Within rVV10, Sn4Ge4Se7Te in Pm is found to have a shortest Te nearest-neighbour distance of 2.822 Å and a largest Te–ligand distance in the first coordination shell of 3.475 Å.